DFT results

ZnGeN2 (zinc germanium dinitride) (No. 166) was studied in PBEsol+D3, where its formation enthalpy equals -0.03 eV atom⁻¹.
Within PET-OMAD-S (machine-learned potential), LiGaSb (No. 194) is found to have a formation enthalpy of -0.24 eV atom⁻¹.